{"formula": "Mg2Pd3Si", "sg": "#166", "xc": "r2SCAN", "density of states N(E) averaged over approximately E_F ± 0.4 eV [states/eV per atom]": 0.248}
{"formula": "V2Ru", "sg": "#123", "xc": "PBEsol", "remark": "without LO-TO splitting", "highest Γ-point phonon frequency [1/cm]": 323}
{"formula": "Cu2Ga2STe3", "sg": "#5", "case": "(001) plane strained biaxially by -1%", "xc": "PET-MAD-S 1.6 (machine-learned potential)", "E(ε) − E(0) [meV per atom]": 1.440, "mean in-plane stress (negative in compression) [GPa]": -0.924}
{"formula": "Ba2TcH7", "sg": "#8", "xc": "HSE06", "theoretical direct gap E_g,dir [eV]": 2.849, "reciprocal of the direction-averaged inverse hole effective mass [m_0]": 4.289, "Hill-averaged shear modulus G_H [GPa]": 14.56, "Young's modulus E in the Hill approximation [GPa]": 38.75, "ν_H": 0.331, "v_L (polycrystal) [km/s]": 3.598}
{"formula": "PbGeTe4", "sg": "I422", "xc": "r2SCAN+SOC", "formation energy [eV/atom]": 0.01}
{"formula": "InAl3P4", "sg": "#156", "case": "+2.25% [0001]/[1-100] shear strain", "xc": "PBEsol+SOC", "theoretical band gap E_g [eV]": 1.33}
{"formula": "BeZnGeSiAs4", "sg": "#82", "xc": "LDA", "theoretical band gap E_g [eV]": 0.68}
{"formula": "Pd2Ni4ZnCd5", "sg": "#139", "xc": "HSE12s", "density of states N(E) averaged over approximately E_F ± 0.4 eV [states/eV per atom]": 0.281}
{"formula": "WC-type vanadium nitride", "experimental value": "VN (Fm-3m): shear modulus 159 GPa (isotropic average); VN (NaCl type, Fm-3m): Young's modulus 357 GPa", "xc": "r2SCAN", "density of states N(E) averaged over approximately E_F ± 0.4 eV [states/eV per atom]": 0.197, "Hill-averaged shear modulus G_H [GPa]": 277.2, "Young's modulus E in the Hill approximation [GPa]": 660.3, "elastic stiffness c11 [GPa]": 667.5, "elastic stiffness c12 [GPa]": 199.8, "elastic stiffness c13 [GPa]": 134.2}
{"formula": "RbKF2", "sg": "#225", "xc": "HSE06+BSE", "binding energy of the lowest Q = 0 exciton [eV]": 1.376, "lowest dipole-allowed exciton energy [eV]": 6.946, "refractive index at 589 nm including excitonic effects": 1.558}
{"formula": "BiSc3In2N6", "sg": "#156", "xc": "PET-OMat-S (machine-learned potential)", "elastic stiffness c44 [GPa]": 92.08, "ν_H": 0.248, "v_L (polycrystal) [km/s]": 6.573, "polycrystalline shear wave velocity [km/s]": 3.804, "θ_D from the mean sound velocity [K]": 536.2}
{"formula": "hexagonal magnesium diboride", "case": "+1.5% uniaxial deformation along [11-20]", "experimental value": "unstrained MgB2 (P6/mmm): band gap 0 eV (a metal, no gap)", "xc": "HSE06", "theoretical band gap E_g [eV]": 0.00}